At the RPBE//r²SCAN+rVV10 level, the reaction La* + 3 Cl* + 3 NH3(g) → La vacancy + La(NH2)3(g) + 3 HCl(g) at a top La atom (originally bonded to 8 Cl) on LaCl3 surface with (10-10) orientation (1.96 nm² slab cell) (remark: r2SCAN+rVV10 missed its lab check on which materials etch) shows an energy of the overall reaction per atom removed of 6.58 eV.
At the HSE06-D3(BJ)//r²SCAN+rVV10 level, the etch reaction YF3(s) + 2 HBr(g) → YFBr2(g) + 2 HF(g) of YF3 bulk phase [Pnma] (remark: only r2SCAN+rVV10 has a lab check's verdict) shows an energy of the overall reaction per atom removed of 4.30 eV.
At the ωB97M-V//r²SCAN+rVV10 level, the reaction Ga* + 3 F* + 2 Sn(acac)2(g) → Ga vacancy + GaF(acac)2(g) + 2 SnF(acac)(g) at a top Ga atom (originally bonded to 6 F) on GaF3 (01-12) facet at its site of sixfold coordination (2.01 nm² slab cell) (remark: r2SCAN+rVV10 missed its lab check on which materials etch) shows an energy of the overall reaction per atom removed of 2.91 eV.
At the r²SCAN+rVV10 level, the reaction Sn* + 4 F* + 3 CH3COOH(g) → Sn vacancy + SnF(CH3COO)3(g) + 3 HF(g) at a top Sn atom (originally bonded to 6 F) on SnF4 surface with (001) orientation (1.65 nm² slab cell) (remark: this method missed its lab check on which materials etch) shows an energy of the overall reaction per atom removed of 3.77 eV.
According to RPBE//r²SCAN+rVV10, the reaction Sn* + 4 F* + 2 CH3OH(g) → Sn vacancy + SnF2(OCH3)2(g) + 2 HF(g) at a top Sn atom (originally bonded to 5 O and 1 F) on fluorinated rutile SnO2(110), with 9.3 F per nm² (1.29 nm² cell) (remark: r2SCAN+rVV10 missed its lab check on which materials etch; its electronic state is in doubt; sensitive to the slab's thickness) has an energy of the overall reaction per atom removed of 3.25 eV.
According to rev-vdW-DF2//r²SCAN+rVV10, the reaction Hf* + 4 F* + 3 HCl(g) → Hf vacancy + HfFCl3(g) + 3 HF(g) at a top Hf atom (originally bonded to 6 F) on HfF4 surface with (-111) orientation (1.78 nm² slab cell) (remark: r2SCAN+rVV10 missed its lab check on which materials etch) has an energy of the overall reaction per atom removed of 2.98 eV.
At the rev-vdW-DF2//r²SCAN+rVV10 level, the etch reaction AlF3(s) + CF3COOH(g) → AlF2(CF3COO)(g) + HF(g) of AlF3 bulk phase [R-3c] (remark: only r2SCAN+rVV10 has a lab check's verdict) shows an energy of the overall reaction per atom removed of 2.68 eV.
According to ωB97M-V//r²SCAN+rVV10, the etch reaction PbF2(s) + HI(g) → PbFI(g) + HF(g) of PbF2 bulk phase [Fm-3m] (remark: only r2SCAN+rVV10 has a lab check's verdict) has an energy of the overall reaction per atom removed of 1.90 eV.
According to RPBE//r²SCAN+rVV10, the reaction Zr* + 4 F* + SiI4(g) → Zr vacancy + ZrF3I(g) + SiFI3(g) at a top Zr atom (originally bonded to 6 F) on amorphous ZrF4 (1.39 nm² cell) (remark: r2SCAN+rVV10 missed its lab check on which materials etch; one site of one small amorphous model) has an energy of the overall reaction per atom removed of 1.21 eV.
According to ωB97M-V//r²SCAN+rVV10, the etch reaction CuCl(s) + 2 NH3(g) → CuCl(NH3)2(g) of CuCl bulk phase [F-43m] (remark: only r2SCAN+rVV10 has a lab check's verdict) has an energy of the overall reaction per atom removed of 0.29 eV.
According to rev-vdW-DF2//r²SCAN+rVV10, the reaction Zr* + 4 F* + 3 SiBr4(g) → Zr vacancy + ZrFBr3(g) + 3 SiFBr3(g) at a top Zr atom (originally bonded to 6 F; already out on the surface, 6.4 Å from its lattice site) on fluorinated (-111) facet of m-ZrO2 carrying 18.0 F per square nanometre (on a reconstructed surface, cell area 1.33 nm²) (remark: r2SCAN+rVV10 missed its lab check on which materials etch; the surface has many rebuilt forms, and lower ones may exist; the surface is metastable, as it has a lower form) has an energy of the overall reaction per atom removed of 1.23 eV.
At the HSE06-D3(BJ)//r²SCAN+rVV10 level, the etch reaction LaF3(s) + 3 NH3(g) → La(NH2)3(g) + 3 HF(g) of LaF3 bulk phase [P-3c1] (remark: only r2SCAN+rVV10 has a lab check's verdict) shows an energy of the overall reaction per atom removed of 8.93 eV.
According to rev-vdW-DF2//r²SCAN+rVV10, the reaction Hf* + 4 F* + SiH4(g) → Hf vacancy + HfHF3(g) + SiH3F(g) at a top Hf atom (originally bonded to 6 F) on HfF4 surface with (-111) orientation (1.78 nm² slab cell) (remark: r2SCAN+rVV10 missed its lab check on which materials etch) has an energy of the overall reaction per atom removed of 3.33 eV.
According to ωB97M-V//r²SCAN+rVV10, the reaction Zn* + 2 F* + TMEDA(g) → ZnF2(TMEDA)(g) (TMEDA = tetramethylethylenediamine) at the added Zn atom (originally bonded to 5 F) on ZnF2(110) surface with one added formula unit of ZnF2 (1.65 nm² slab cell) (remark: not checked against measurements) has an energy of the overall reaction per atom removed of 0.53 eV.
According to RPBE//r²SCAN+rVV10, the reaction Y* + 3 CF3COOH(g) → Y vacancy holding 3 H + Y(CF3COO)3(g) at a top Y atom (originally bonded to 5 O) on bare bixbyite Y2O3(111) surface (1.94 nm² slab cell) (remark: r2SCAN+rVV10 missed its lab check on which materials etch) has an energy of the overall reaction per atom removed of -1.08 eV.
According to HSE06-D3(BJ)//r²SCAN+rVV10, the reaction Al* + 3 F* + CH3OH(g) → Al vacancy + AlF2(OCH3)(g) + HF(g) at a top Al atom (originally bonded to 3 F and 3 O) on fluorinated α-Al2O3(0001) with 10.2 F/nm² (on a reconstructed surface, cell area 1.37 nm²) (remark: r2SCAN+rVV10 missed its lab check on which materials etch; the surface has many rebuilt forms, and lower ones may exist) has an energy of the overall reaction per atom removed of 5.02 eV.
At the HSE06-D3(BJ)//r²SCAN+rVV10 level, the etch reaction MgO(s) + 2 HCl(g) + THF(g) → MgCl2(THF)(g) + H2O(g) of MgO bulk phase [Fm-3m] (remark: only r2SCAN+rVV10 has a lab check's verdict) shows an energy of the overall reaction per atom removed of 0.33 eV.
According to r²SCAN+rVV10, the reaction Ca* + 2 F* + Ga(NMe2)3(g) → Ca vacancy + CaF(NMe2)(g) + GaF(NMe2)2(g) at a top Ca atom (originally bonded to 7 F) on CaF2 surface with (111) orientation (1.52 nm² slab cell) (remark: this method missed its lab check on which materials etch) has an energy of the overall reaction per atom removed of 7.47 eV.
At the rev-vdW-DF2//r²SCAN+rVV10 level, the etch reaction CdF2(s) + pyridine(g) → CdF2(py)(g) (py = pyridine) of CdF2 bulk phase [Fm-3m] (remark: only r2SCAN+rVV10 has a lab check's verdict) shows an energy of the overall reaction per atom removed of 1.65 eV.
At the r²SCAN+rVV10 level, the reaction Sc* + 3 F* + 3 HCOOH(g) → Sc vacancy + Sc(HCOO)3(g) + 3 HF(g) at a top Sc atom (originally bonded to 6 F) on ScF3(100) at its sixfold site (1.62 nm² cell) (remark: this method missed its lab check on which materials etch; includes a rearrangement of the surface; the vacancy's form may be peculiar to r2SCAN+rVV10) shows an energy of the overall reaction per atom removed of 4.19 eV.